Simulation summary

formula; space group; case; method; remark; result; experiment
monoclinic Si; C2/m; +2.4% (010) biaxial strain; PET-MAD-S 1.6 (machine-learned potential); -; "energy relative to the unstrained cell 14.27 meV/atom; mean in-plane stress, positive in tension 4.332 GPa"; -
MgTiO3; R-3c; -; SevenNet-l3i5 (machine-learned potential); -; "shear modulus (Hill average) 87.51 GPa; Young's modulus (Hill average) 227.1 GPa; elastic constant C11 349.4 GPa; elastic constant C12 173.7 GPa; elastic constant C13 109.2 GPa; elastic constant C33 247.2 GPa"; -
triclinic La2Y3PdPt; P-1; +0.75% (001) biaxial strain; PET-OMat-S (machine-learned potential); -; "energy relative to the unstrained cell 0.771 meV/atom; mean in-plane stress, positive in tension 0.570 GPa"; -
Ti5Zn2Al; I4/mmm; -; DFT (LDA); doubtful: it includes the strain energy of another functional's geometry; formation energy -0.25 eV per atom; -
trigonal Nb3Co2NiSi3; P3m1; -; LAK; doubtful: it includes the strain energy of another functional's geometry; formation energy -0.10 eV per atom; -
tetragonal Sr3HfTiO7; I4mm; +1.5% (110) biaxial strain; DFT-PBEsol; -; "energy relative to the unstrained cell 4.969 meV/atom; mean in-plane stress, positive in tension 3.939 GPa"; -
tetragonal La2Ir3RhGe4; P-4m2; under an applied pressure of 10 GPa; DFT-PBEsol; doubtful: the k-mesh, or the interpolation on it, may be too coarse; density of states within about 0.2 eV of the Fermi level 0.552 states/eV per atom; -
rhombohedral Mg3RhO6; R-3; -; DFT-PBEsol; doubtful: a missing or small moment may come from starting with too little spin, or none; density of states within about 0.4 eV of the Fermi level 0.633 states/eV per atom; -
orthorhombic CHN; -; -; HSE03; -; mean electron effective mass 0.94 electron masses; -
Ni2In-type CaH2; -; relaxed from Cmcm; DFT (LDA); -; formation energy -0.70 eV per atom; CaH2 (orthorhombic, C29 type, Pnma): formation enthalpy -45.1 kcal/mol, or -0.652 eV/atom
tetragonal NaHSe; P4mm; -; N12; -; "mean electronic relative permittivity 2.927; onset of strong absorption (10 per μm) 3.925 eV; reflectance at 589 nm 10.57 %; refractive index at 589 nm 1.963; extinction coefficient at 589 nm 0.009; refractive index at 193 nm 1.816"; -
RuBi2; Pnnm; -; vdW-DF3-opt1; -; volume 23.8 Å³ per atom; -
tetragonal FePt2Rh; I-4m2; -; DFT (LDA); -; formation energy -0.09 eV per atom; -
rhombohedral Fe2Co2Pd3; R3m; +0.8% (0001) biaxial strain; DFT-HSE06; -; "density of states within about 0.2 eV of the Fermi level 0.396 states/eV per atom; spin polarisation near the Fermi level -42.40 %; largest spin moment on one atom 3.386 μB"; -
tetragonal NbW2Al; I41/amd; -; DFT-r2SCAN; -; "density 12.56 g/cm³; mean distance to the nearest neighbour 2.729 Å; lattice constant a 6.501 Å; lattice constant c 12.20 Å"; -
trigonal HfZrMoS6; P-31c; -; vdW-DF-cx; doubtful: it includes the strain energy of another functional's geometry; energy relative to the P312 order 1.093 meV/atom; -
Al6MoO12; R-3; -; DFT-PBEsol; without LO-TO splitting; highest zone-center phonon frequency 846 cm⁻¹; -
MnS; P63mc; on the lattice of MgS; SCAN; -; net magnetic moment 2.50 μB per atom; -
AgSn2Sb; R-3m; -1.5% biaxial strain in the (0001) plane; vdW-DF3-opt2; -; "density of states within about 0.2 eV of the Fermi level 0.429 states/eV per atom; mean Fermi velocity 9.439 10⁵ m/s"; -
Ba2Zn2AsSbF2; P4mm; -; PET-MAD-S 1.6 (machine-learned potential); -; "shear modulus (Hill average) 26.60 GPa; Young's modulus (Hill average) 67.37 GPa; elastic constant C11 100.1 GPa; elastic constant C12 17.62 GPa; elastic constant C13 35.84 GPa; elastic constant C33 59.42 GPa"; -
orthorhombic K3NaAg2SbBi; Imm2; -; DFT-HSE06; -; calculated band gap 1.31 eV; -
cubic Ba6TiO8; Fm-3m; -; DFT-r2SCAN; -; volume 20.1 Å³ per atom; -
tetragonal Al7PSb6; I-4m2; -; PET-OMat-S (machine-learned potential); -; "shear modulus (Hill average) 28.95 GPa; Young's modulus (Hill average) 73.24 GPa; elastic constant C11 96.47 GPa; elastic constant C12 21.40 GPa; elastic constant C13 39.07 GPa; elastic constant C33 75.48 GPa"; -
tetragonal Rh8Co; I4/mmm; under an applied pressure of 4 GPa; PBEsol+DMFT; -; "largest lasting moment of a d shell in the paramagnet 0.746 μB; largest instantaneous moment of a d shell 1.697 μB; mass enhancement of the quasiparticles 1.381"; -